Computed values

According to ωB97M-V/SMD//B3LYP-D4 with no outer waters, the [Co(HO2)3(H2O)3]⁻ anion in water (octahedral, quartet, ligand bound by 3 O, protonated at O ×3; ligand, in any protonation state: peroxide) has an intrinsic atomic orbital charge on Co of 1.35 e, a mean intrinsic atomic orbital charge per HO2 ligand of -0.80 e, a mean intrinsic atomic orbital charge per water ligand of 0.02 e, an intrinsic atomic orbital charge on the most positive H of 0.420 e and a spin population on Co of 2.73.

According to ωB97M-V/SMD//B3LYP-D4 with no outer waters, the uncharged aqueous species [Co(S2O3)(H2O)5] (octahedral, quartet, ligand bound by 1 S; ligand, in any protonation state: thiosulfate) has an intrinsic atomic orbital charge on Co of 1.36 e, an intrinsic atomic orbital charge on the S2O3 ligand of -1.62 e, a mean intrinsic atomic orbital charge per water ligand of 0.05 e, an intrinsic atomic orbital charge on the most positive H of 0.432 e and a spin population on Co of 2.77.

According to ωB97M-V/SMD//B3LYP-D4 with no outer waters, the [Co(OH)4(H2O)2]⁻ anion in water (octahedral coordination, spin singlet) has an intrinsic atomic orbital charge on Co of 1.44 e, a mean intrinsic atomic orbital charge per water ligand of 0.11 e, a mean intrinsic atomic orbital charge per hydroxide ligand of -0.67 e and an intrinsic atomic orbital charge on the most positive H of 0.425 e.

According to ωB97M-V/SMD//B3LYP-D4 with no outer waters, [Co(C3H4N2)(H2O)5]²⁺ in aqueous solution (octahedral, quartet, ligand bound by 1 ring N, protonated at ring N; ligand, in any protonation state: pyrazole) has an intrinsic atomic orbital charge on Co of 1.42 e, an intrinsic atomic orbital charge on the pyrazole ligand of 0.12 e, a mean intrinsic atomic orbital charge per water ligand of 0.09 e, an intrinsic atomic orbital charge on the most positive H of 0.435 e and a spin population on Co of 2.79.

At the ωB97M-V/SMD//B3LYP-D4 with no outer waters level, [Co(C3H2O4)2(H2O)2]²⁻ in aqueous solution (octahedral, quartet, ligand bound by 4 carboxyl O; ligand, in any protonation state: malonate) shows an intrinsic atomic orbital charge on Co of 1.40 e, a mean intrinsic atomic orbital charge per malonate ligand of -1.77 e, a mean intrinsic atomic orbital charge per water ligand of 0.07 e, an intrinsic atomic orbital charge on the most positive H of 0.425 e and a spin population on Co of 2.78.

At the ωB97M-V/SMD//B3LYP-D4 with no outer waters level, [Co(NH2OH)2(H2O)4]²⁺ in aqueous solution (octahedral, quartet, ligand bound by 1 O on N and 1 amine N, protonated at O on N and amine N; ligand, in any protonation state: hydroxylamine) shows an intrinsic atomic orbital charge on Co of 1.40 e, a mean intrinsic atomic orbital charge per NH2OH ligand of 0.11 e, a mean intrinsic atomic orbital charge per water ligand of 0.09 e, an intrinsic atomic orbital charge on the most positive H of 0.437 e and a spin population on Co of 2.77.

At the ωB97M-V/SMD//B3LYP-D4 with no outer waters level, aqueous [CoF3(OH)]²⁻ (tetrahedral, quartet) shows an intrinsic atomic orbital charge on Co of 1.42 e, a mean intrinsic atomic orbital charge per F ligand of -0.87 e, an intrinsic atomic orbital charge on the hydroxide ligand of -0.82 e, an intrinsic atomic orbital charge on the most positive H of 0.363 e and a spin population on Co of 2.77.

According to ωB97M-V/SMD//B3LYP-D4 with no outer waters, the [Co(OH)3(H2O)]⁻ anion in water (distorted tetrahedral, quartet) has an intrinsic atomic orbital charge on Co of 1.34 e, a mean intrinsic atomic orbital charge per hydroxide ligand of -0.80 e, an intrinsic atomic orbital charge on the water ligand of 0.07 e, an intrinsic atomic orbital charge on the most positive H of 0.429 e and a spin population on Co of 2.73.

At the ωB97M-V/SMD//B3LYP-D4 with no outer waters level, the [Co(C3H2O4)(OH)(H2O)3]⁻ anion in water (octahedral, quartet, ligand bound by 2 carboxyl O; ligand, in any protonation state: malonate) shows an intrinsic atomic orbital charge on Co of 1.39 e, an intrinsic atomic orbital charge on the malonate ligand of -1.75 e, a mean intrinsic atomic orbital charge per water ligand of 0.03 e, an intrinsic atomic orbital charge on the hydroxide ligand of -0.73 e, an intrinsic atomic orbital charge on the most positive H of 0.430 e and a spin population on Co of 2.78.

At the ωB97M-V/SMD//B3LYP-D4 with no outer waters level, [Co(C3H3N2)(H2O)5]²⁺ in aqueous solution (octahedral, quintet, ligand bound by 1 ring N; ligand, in any protonation state: imidazole) (remark: a ligand is largely a radical, so the oxidation state is only formal) shows an intrinsic atomic orbital charge on Co of 1.42 e, an intrinsic atomic orbital charge on the imidazole ligand of 0.12 e, a mean intrinsic atomic orbital charge per water ligand of 0.09 e, an intrinsic atomic orbital charge on the most positive H of 0.435 e and a spin population on Co of 2.79.

At the ωB97M-V/SMD//B3LYP-D4 with no outer waters level, aqueous [CoF4]²⁻ (tetrahedral, quartet) shows an intrinsic atomic orbital charge on Co of 1.45 e, a mean intrinsic atomic orbital charge per F ligand of -0.86 e and a spin population on Co of 2.78.

According to ωB97M-V/SMD//B3LYP-D4 with no outer waters, [Co(C5H7O2)(H2O)4]²⁺ in aqueous solution (octahedral, quintet, ligand bound by 2 carbonyl O; ligand, in any protonation state: acetylacetonate) (remark: a ligand is largely a radical, so the oxidation state is only formal) has an intrinsic atomic orbital charge on Co of 1.43 e, an intrinsic atomic orbital charge on the acetylacetonate ligand of 0.19 e, a mean intrinsic atomic orbital charge per water ligand of 0.09 e, an intrinsic atomic orbital charge on the most positive H of 0.437 e and a spin population on Co of 2.80.